hexagonal GaNb4C2 (space group P63/mmc, #194), (20-21) face by r²SCAN -> specific surface energy 2.55 J/m²